With PBE0-D3(BJ)/SMD//B3LYP-D4, we obtain for Y–O bond cleavage by HF in the yttrium silicate cluster model Y(OH)₂(H₂O)-OSi(OH)₃ in aqueous solution (3 further explicit waters, etchant at 1 mol/L, a path on which the metal first binds the new group) (remark: this method missed its lab check; the metal has fewer neighbors than in many solids, so may react far more easily than its film; the metal may hold too few waters; ωB97M-V's barriers on metals are below measured ones; forms with a further bridge, which can be much lower, were left out) a Gibbs energy barrier at 25 °C (largest rise from the reactants or any minimum reached first) of 37.0 kJ/mol and a log10 of the Eyring rate per bond in s⁻¹ (25 °C, 1 mol/L of etchant) of 6.3.
With r2SCAN molecular dynamics, we obtain for a recoiling Si atom in elemental silicon in No. 227 (bonded to 4 Si, 144-atom cell at 0 K, kicked about 3° off [210], 38° from pointing at a bonded neighbour, on a line that passes 1.4 Å from the Si atom 3.6 Å ahead, one trajectory after a recoil of 17.2 eV) a time of the highest potential energy of 90.4 fs, a distance of the struck atom from its site (at the highest potential energy) of 2.74 Å and a closest Si-Si approach in the cell of 1.80 Å.
Calculations on one N2 molecule in fluorosilicate glass (SiOF) with 7% F (modelled as Si36F8O68) (at one cell's lowest site, centred 3.04 Å from the nearest atom of the undisturbed glass, closest contact N to F 3.05 Å) with r2SCAN+rVV10 (remark: not checked against measurements; the glass is a bond-switching model) yield a solution energy (from the free gas, negative if bound) of -0.26 eV and a zero-point correction to the solution energy of 0.02 eV.
With ωB97X-D3(BJ), we obtain for gaseous AsH(NHMe)2⁺ (doublet, cation of: bis(methylamino)arsine) a zero-point energy of 3.184 eV.